Simulation summary

Task: estimate the MACE-MPA-0 (machine-learned potential) result for HfTa2CN2 [P-3m1].
Answer: frequency of the lowest Γ-point optical mode (negative values denote imaginary frequencies) 70.44 1/cm

Task: estimate the PBE+D3(BJ) result for WMoS4 [Pm] (+2.25% biaxial strain in the (001) plane, other dimensions held).
Answer: frequency of the lowest Γ-point optical mode (negative values denote imaginary frequencies) 141.4 1/cm, relative permittivity ε_r (electronic contribution, averaged over directions) 12.61 and polarization-averaged long-wavelength refractive index 3.550

Task: estimate the PBE result for lead titanium oxide [R3m].
Answer: frequency of the lowest Γ-point optical mode (negative values denote imaginary frequencies) 64.48 1/cm

Q: What does PBE give for SrZrPt2Bi2 [R3m]?
A: The frequency of the lowest Γ-point optical mode (negative values denote imaginary frequencies) is 51.37 1/cm.

Task: estimate the GFN1-xTB (tight binding) result for ordered Si0.5Ge0.5 [P3m1] ((0001) in-plane biaxial strain of +1%).
Answer: frequency of the lowest Γ-point optical mode (negative values denote imaginary frequencies) 50.13 1/cm

Q: What does SevenNet-l3i5 (machine-learned potential) give for W3CrB8 [P3m1]?
A: The frequency of the lowest Γ-point optical mode (negative values denote imaginary frequencies) is 63.95 1/cm.

Q: What does PBE+D3(BJ) give for 1T-titanium diselenide ((0001) in-plane biaxial strain of +2%)?
A: The frequency of the lowest Γ-point optical mode (negative values denote imaginary frequencies) is 139.6 1/cm.

When Mg2TiO4 (Fd-3m) is measured, the refractive index is 1.959 (cubic, at 589 nm).
Task: estimate the PBEsol result for normal spinel magnesium orthotitanate [Fd-3m].
Answer: frequency of the lowest Γ-point optical mode (negative values denote imaginary frequencies) 197.0 1/cm, relative permittivity ε_r (electronic contribution, averaged over directions) 3.777, polarization-averaged long-wavelength refractive index 1.943 and n_e − n_o 0.000